Calculated properties

When HfZrPb (space group P4/nmm) is calculated with MACE-MPA-0 (machine-learned potential), the bulk modulus is 100 GPa.
When AlCoGe (space group No. 129) is calculated with HSE06, the bulk modulus is 129 GPa.
When In2AuAgZr8 (space group No. 12) is calculated with MACE-MPA-0 (machine-learned potential), the bulk modulus is 97 GPa.
We ran PBEsol on PbGe5 (space group No. 44) and found that its bulk modulus is 56 GPa.
When Al2NiRu (space group No. 65) is calculated with PBEsol, the bulk modulus is 196 GPa.
We ran PET-OMat-S (machine-learned potential) on GaFe2C (space group No. 12) (remark: not the ground state) and found that its bulk modulus is 156 GPa.
When Pt2Ti2Ca (space group No. 139) is calculated with PET-OMat-S (machine-learned potential), the bulk modulus is 108 GPa.
We ran PBEsol on Lu4NO3 (space group No. 221) and found that its bulk modulus is 173 GPa.
When WVS2Se2 (space group P-6m2) is calculated with rVV10, the bulk modulus is 51 GPa.
When MoAsP (space group C2/m) is calculated with PBEsol, the bulk modulus is 169 GPa.
When V2Ga3 (space group C2/m) is calculated with PBEsol, the bulk modulus is 138 GPa.
When AuGeAs2 (space group C2/m) is calculated with HSE06, the bulk modulus is 73 GPa.